First-principles data

Formula  Case  Theory  Remark  Result
amorphous indium gallium zinc oxide with an atomic ratio of In:Ga:Zn = 2:1:2  O atom (bonded to 3 In and 1 Ga; 3.11 Å from the defect) at an O vacancy (charge +2; the missing O was bonded to 2 In and 1 Ga; nearest metals Ga at 2.0 Å, In at 2.2 Å, In at 2.5 Å, Ga at 3.3 Å and Zn at 3.6 Å)  r2SCAN  such values missed their lab check; a learned potential made the glass; includes a lasting rearrangement of the glass  ¹⁷O QCC (C_Q) 2.17 MHz; EFG tensor asymmetry 0.29
amorphous In-Ga-O with In:Ga = 3:1  O atom (bonded to 2 In and 2 Ga; 3.18 Å from the defect) at interstitial H (charge -1; as a hydroxyl; nearest metals Ga at 2.4 Å, In at 2.4 Å, In at 2.5 Å, In at 2.7 Å and In at 3.5 Å)  r2SCAN  such values missed their lab check; a learned potential made the glass; metals trap two of the electrons, and in HSE06 such forms are almost never as stable as charge +1; includes a lasting rearrangement of the glass  ¹⁷O QCC (C_Q) 2.77 MHz; EFG tensor asymmetry 0.84
amorphous In-Ga-O with In:Ga = 2:1  O atom (bonded to 3 In; to 2 In and 1 Ga without the defect; 3.33 Å from the defect) at an O vacancy holding two H (charge 0; as two H on metals; the missing O was bonded to 2 In and 2 Ga; nearest metals In at 1.9 Å, Ga at 2.1 Å, In at 2.1 Å, Ga at 2.9 Å and Ga at 3.4 Å)  HSE06 on r²SCAN geometries  such values missed their lab check; a learned potential made the glass; includes a lasting rearrangement of the glass  ¹⁷O QCC (C_Q) -3.03 MHz
amorphous indium gallium zinc oxide with an atomic ratio of In:Ga:Zn = 1:3:6  O atom (bonded to 1 In, 1 Ga and 2 Zn; 3.20 Å from the defect) at interstitial H (charge -1; as H on metal; nearest metals Zn at 1.6 Å, In at 2.2 Å, Zn at 2.6 Å, Ga at 2.7 Å and Ga at 3.1 Å)  LAK on r²SCAN geometries  such values missed their lab check; a learned potential made the glass; usually not the lowest form at this charge; includes a lasting rearrangement of the glass  ¹⁷O QCC (C_Q) 3.24 MHz
amorphous In-Zn-O with In:Zn = 5:1  O atom (bonded to 3 In; 3.73 Å from the defect) at interstitial H (charge -1; as a hydroxyl; nearest metals Zn at 2.2 Å, In at 2.3 Å, In at 2.6 Å, In at 2.8 Å and In at 3.4 Å)  HSE06 on r²SCAN geometries  such values missed their lab check; a learned potential made the glass; it may ionize in a larger cell; metals trap two of the electrons, and in HSE06 such forms are almost never as stable as charge +1  ¹⁷O QCC (C_Q) 4.85 MHz
amorphous In-Zn oxide (In:Zn = 1:2)  O atom (bonded to 1 In and 3 Zn; 2.94 Å from the defect) at an O vacancy with one H 2.9 Å away (charge -1; as H on metal; the missing O was bonded to 1 In and 3 Zn; the metals nearest to the vacant site are Zn at 1.5 Å, Zn at 1.6 Å, Zn at 1.9 Å, In at 2.7 Å and In at 2.9 Å)  LAK on r²SCAN geometries  such values missed their lab check; a learned potential made the glass; metals trap two of the electrons, and in HSE06 such forms are almost never as stable as charge +1  ¹⁷O QCC (C_Q) -1.07 MHz
amorphous Ga-Zn oxide (Ga:Zn = 5:1)  O atom (bonded to 3 Ga; 2.73 Å from the defect) at an O vacancy holding one H (charge +1; as H on metal; the missing O was bonded to 3 Ga; nearest metals Ga at 1.6 Å, Ga at 1.9 Å, Ga at 3.0 Å, Ga at 3.2 Å and Ga at 3.6 Å)  r2SCAN  such values missed their lab check; a learned potential made the glass; includes a lasting rearrangement of the glass  ¹⁷O QCC (C_Q) 6.11 MHz; EFG tensor asymmetry 0.47
amorphous indium gallium zinc oxide with an atomic ratio of In:Ga:Zn = 2:3:1  O atom (neighbours Ga at 1.82 Å (which has 4 O), Ga at 1.88 Å (4 O), In at 2.23 Å (6 O); 1.76 Å from the defect) at an O vacancy (charge +2; the missing O was bonded to 1 In and 2 Ga; nearest metals Ga at 1.9 Å, Ga at 2.3 Å, In at 2.5 Å, In at 3.0 Å and Ga at 3.2 Å)  HSE06 on r²SCAN geometries  such values missed their lab check; a learned potential made the glass  ¹⁷O QCC (C_Q) 5.64 MHz; EFG tensor asymmetry 0.47
amorphous In-Ga-Zn oxide (In:Ga:Zn = 5:1:6)  O atom (bonded to 1 In, 1 Ga and 2 Zn; 2.59 Å from the defect) at an O vacancy with one H 3.2 Å away (charge -1; as H on metal; the missing O was bonded to 1 In, 1 Ga and 1 Zn; the metals nearest to the vacant site are In at 1.7 Å, In at 2.0 Å, In at 2.3 Å, Zn at 2.3 Å and Zn at 3.7 Å)  LAK on r²SCAN geometries  such values missed their lab check; a learned potential made the glass; the structure isn't a minimum in HSE06; metals trap two of the electrons, and in HSE06 such forms are almost never as stable as charge +1; the sign means little, as η is near 1  ¹⁷O QCC (C_Q) 2.54 MHz
amorphous In-Zn oxide (In:Zn = 1:3)  O atom (neighbours Zn at 1.99 Å (which has 5 O), Zn at 2.01 Å (4 O), Zn at 2.07 Å (4 O), In at 2.09 Å (6 O); 2.42 Å from the defect) at interstitial H (charge -1; as H on metal; nearest metals Zn at 1.6 Å, In at 1.9 Å, Zn at 2.7 Å, Zn at 3.0 Å and Zn at 3.1 Å)  HSE06 on r²SCAN geometries  such values missed their lab check; a learned potential made the glass; usually not the lowest form at this charge  ¹⁷O QCC (C_Q) 5.15 MHz; EFG tensor asymmetry 0.49
amorphous indium gallium zinc oxide with an atomic ratio of In:Ga:Zn = 1:1:4  O atom (bonded to 1 In and 3 Zn; 3.79 Å from the defect) at an O vacancy with one H 2.9 Å away (charge -1; as H on metal; the missing O was bonded to 4 Zn; the metals nearest to the vacant site are Zn at 1.1 Å, Zn at 1.6 Å, Zn at 2.2 Å, Zn at 3.2 Å and Zn at 3.3 Å)  LAK on r²SCAN geometries  such values missed their lab check; a learned potential made the glass; metals trap two of the electrons, and in HSE06 such forms are almost never as stable as charge +1; includes a lasting rearrangement of the glass  ¹⁷O QCC (C_Q) -1.09 MHz
amorphous In-Zn-O with In:Zn = 1:5  O atom (bonded to 4 Zn; 2.82 Å from the defect) at an O vacancy (charge 0; the missing O was bonded to 4 Zn; nearest metals Zn at 1.7 Å, Zn at 1.8 Å, Zn at 1.9 Å, Zn at 2.1 Å and Zn at 3.2 Å)  LAK on r²SCAN geometries  such values missed their lab check; a learned potential made the glass; it may ionize in a larger cell; the sign means little, as η is near 1  ¹⁷O QCC (C_Q) 2.13 MHz
amorphous Ga-Zn-O with Ga:Zn = 1:1  O atom (bonded to 1 Ga and 2 Zn; 2.90 Å from the defect) at an O vacancy holding one H (charge -1; as H on metal; the missing O was bonded to 2 Ga and 1 Zn; nearest metals Zn at 1.7 Å, Ga at 1.7 Å, Ga at 2.1 Å, Zn at 3.4 Å and Ga at 3.5 Å)  HSE06 on r²SCAN geometries  such values missed their lab check; a learned potential made the glass; metals trap two of the electrons  ¹⁷O QCC (C_Q) 5.08 MHz
amorphous Ga-Zn-O with Ga:Zn = 1:2  O atom (bonded to 2 Ga and 2 Zn; 3.62 Å from the defect) at interstitial H (charge +1; as a hydroxyl; nearest metals Zn at 2.3 Å, Zn at 2.5 Å, Ga at 2.6 Å, Zn at 2.8 Å and Ga at 2.9 Å)  LAK on r²SCAN geometries  such values missed their lab check; a learned potential made the glass; includes a lasting rearrangement of the glass  ¹⁷O QCC (C_Q) 2.53 MHz
amorphous indium gallium zinc oxide with an atomic ratio of In:Ga:Zn = 3:1:1  O atom (bonded to 2 In and 1 Ga at 1.85 to 2.19 Å), pristine, quenched model 5  HSE06 on r²SCAN geometries  such values missed their lab check; a learned potential made the glass  ¹⁷O QCC (C_Q) 5.57 MHz
amorphous In-Zn oxide (In:Zn = 2:1)  O atom (bonded to 3 In at 2.06 to 2.16 Å), defect-free, quenched sample 5  HSE06 on r²SCAN geometries  such values missed their lab check; a learned potential made the glass  ¹⁷O QCC (C_Q) 5.46 MHz
amorphous indium gallium zinc oxide with an atomic ratio of In:Ga:Zn = 2:1:3  O atom (bonded to 2 In and 2 Zn; 2.71 Å from the defect) at an O vacancy with one H 3.7 Å away (charge +1; as H on metal; the missing O was bonded to 3 In and 2 Zn; the metals nearest to the vacant site are Zn at 2.2 Å, In at 2.2 Å, In at 2.3 Å, In at 2.5 Å and Zn at 2.5 Å)  LAK on r²SCAN geometries  such values missed their lab check; a learned potential made the glass  ¹⁷O QCC (C_Q) 2.33 MHz
amorphous indium gallium zinc oxide with an atomic ratio of In:Ga:Zn = 5:1:3  O atom (bonded to 4 In at 2.12 to 2.41 Å), pristine, quenched model 6  r2SCAN  such values missed their lab check; a learned potential made the glass; the sign means little, as η is near 1  ¹⁷O QCC (C_Q) -2.65 MHz; EFG tensor asymmetry 0.96
amorphous In-Ga-Zn oxide (In:Ga:Zn = 4:1:1)  O atom (bonded to 1 In, 1 Ga and 1 Zn at 1.82 to 2.23 Å), defect-free, quenched sample 7  HSE06 on r²SCAN geometries  such values missed their lab check; a learned potential made the glass  ¹⁷O QCC (C_Q) 6.19 MHz
amorphous In-Zn-O with In:Zn = 1:1  O atom (bonded to 4 In; 2.95 Å from the defect) at interstitial H (charge -1; as H on metal; nearest metals In at 1.9 Å, Zn at 2.0 Å, In at 2.2 Å, In at 3.0 Å and In at 3.4 Å)  r2SCAN  such values missed their lab check; a learned potential made the glass; usually not the lowest form at this charge; includes a lasting rearrangement of the glass  ¹⁷O QCC (C_Q) 1.90 MHz; EFG tensor asymmetry 0.44
amorphous In-Ga-Zn oxide (In:Ga:Zn = 10:1:1)  O atom (bonded to 3 In; 2.96 Å from the defect) at an O vacancy holding one H (charge +1; as H on metal; the missing O was bonded to 3 In and 1 Ga; nearest metals Ga at 1.9 Å, In at 2.3 Å, In at 2.5 Å, In at 2.8 Å and In at 3.5 Å)  r2SCAN  such values missed their lab check; a learned potential made the glass  ¹⁷O QCC (C_Q) 4.01 MHz; EFG tensor asymmetry 0.67
low-density amorphous structure of InGaZnO4 at 5.53 grams per cubic centimetre  O atom (bonded to 1 In and 2 Ga; 2.85 Å from the defect) at an O vacancy (charge 0; the missing O was bonded to 2 In and 2 Ga; nearest metals Ga at 1.8 Å, In at 1.9 Å, Ga at 2.4 Å, In at 2.6 Å and Ga at 3.4 Å)  HSE06 on r²SCAN geometries  such values missed their lab check; a learned potential made the glass  ¹⁷O QCC (C_Q) 5.79 MHz
amorphous In-Ga-O with In:Ga = 1:2  O atom (bonded to 1 In and 2 Ga at 1.85 to 2.13 Å), pristine, quenched model 5  HSE06 on r²SCAN geometries  such values missed their lab check; a learned potential made the glass  ¹⁷O QCC (C_Q) -5.25 MHz
amorphous Ga-Zn-O with Ga:Zn = 1:5  O atom (bonded to 4 Zn; 3.28 Å from the defect) at an O vacancy (charge 0; the missing O was bonded to 2 Ga and 1 Zn; nearest metals Ga at 1.5 Å, Ga at 1.5 Å, Zn at 2.1 Å, Zn at 3.0 Å and Zn at 3.4 Å)  HSE06 on r²SCAN geometries  such values missed their lab check; a learned potential made the glass  ¹⁷O QCC (C_Q) 2.33 MHz